DFT results

hexagonal lithium zinc antimonide in #186 | DFT-r2SCAN | electron effective mass 0.21 m_e
BaTaNbO6 in #143 | DFT-r2SCAN | computed VBM–CBM gap 4.43 eV
L12 zirconium trialuminide | DFT-r2SCAN | bandwidth of hyperbolic dispersion 0.00 eV | C*ab 3 | CIELAB lightness 73 | a* (redness/greenness) 1 | color coordinate b* -3 | lowest plasma energy ħω_p over all polarisations 6.80 eV
TaRuSi in #62 | DFT-r2SCAN | cell volume per atom 14.6 Å^3/atom